Computed values

Q: What does r²SCAN+rVV10 give for AgPbBiCl6 (silver lead bismuth chloride) (P-31c, No. 163)?
A: The distance to the next valence band is 0.04 eV.